* Ti3CoS6 (R-3): vdW-DF3-opt1 density of states within about 0.2 eV of the Fermi level 0.516 states/eV per atom
* SrSn$_3$Ti$_4$O$_{12}$ (#38), at 16 GPa: r²SCAN hole mass (harmonic mean over directions) 0.553 m_e
* Be$_5$Fe (#216), spins alternating (001) planes: PBEsol calculated band gap 0.0 eV
* TaMnNi$_2$ (#123): r²SCAN elastic constant C12 172.4 GPa, elastic constant C13 146.0 GPa, elastic constant C33 354.4 GPa, elastic constant C44 139.8 GPa, largest spin moment on one atom 2.550 μB, Poisson's ratio (Hill average) 0.279